Crystal & Case & Method & Remark & ΔE relative to the m-phase film [meV per formula unit] \\
\hline
ZrO₂ (polar orthorhombic, No. 29) doped with Al and Ta on 6.25% and 6.25% of the cation sites respectively & coherent with the (001) plane of the polar phase at +2% biaxial strain, in its own most stable orientation, one SQS supercell (Zr₂₈Al₂Ta₂O₆₄) & r2SCAN+rVV10 & not checked against measurements & 47.9 \\
tetragonal (P42/nmc) HfO₂ co-doped with 6.25 at.% Al and 6.25 at.% Ta (cation basis) & coherent with the (001) plane of the polar phase at +2% biaxial strain, in its own most stable orientation, one SQS supercell (Hf₂₈Al₂Ta₂O₆₄) & r2SCAN+rVV10 & this method missed its lab check; the tetragonal cell is distorted, and is tetragonal only on average & 89.2 \\